DFT results

1. clean amorphous HfO2 after replacing O with 2 F at 10.0 nm⁻², recoil ejection of HfF from the surface, outward-normal kick to the whole HfF group incl. shared ligands, 3 Hf-O, 2 Hf-F and 1 F-Hf bonds to the surface, Hf 3.39 Å below the highest atom, 1.19 nm² cell, 0 K: r²SCAN molecular dynamics (remark: not checked against measurements; a learned potential made the glass) estimated outward kinetic energy E_k retained by HfF3O after ejection by a recoil of 20.75 eV 2.56 eV, estimated outward kinetic energy E_k retained by HfF3O after ejection by a recoil of 29.2 eV 9.11 eV